First-principles data

Formula	System	Functional	Remark	Result
the gas-phase dissociative electron attachment e⁻ + ZrCp(OH)2 → Zr(OH)2⁻ + Cp	-	CCSD(T)//ωB97X-D3(BJ)	not checked against measurements	minimum energy thermochemically required for the reaction at 0 K 3.99 eV
the aqueous oxidation of the In-P bond of In(OH)2(H2O)-PH2 (a cluster model of InP) by H2O2 with H3O⁺	3 further explicit waters, etchant at 1 mol/L, its parts already together, multistep oxidation	LC-ωPBE-D3(BJ)/SMD//B3LYP-D4	this method missed its lab check; the metal has fewer neighbors than in many solids, so may react far more easily than its film; the metal may hold too few waters; ωB97M-V's barriers on metals are below measured ones	maximum Gibbs energy rise from the reactants or any minimum to a later transition state at 25 °C 126.1 kJ mol⁻¹; log₁₀(k_TST/s⁻¹) per bond (25 °C, [preassociated etchant] = 1 M) -9.3